First-principles data

At the r²SCAN level, orthorhombic ScHf2IrGe2 in Cmcm, No. 63 shows a volume per atom of 19 Å^3/atom. At the HSE06, as a correction to r2SCAN+rVV10 level, the (100) surface of ScIrO4 in P21/c shows a HSE06 ionization potential of 6.13 eV and a HSE06 electron affinity of the most stable surface of 4.91 eV.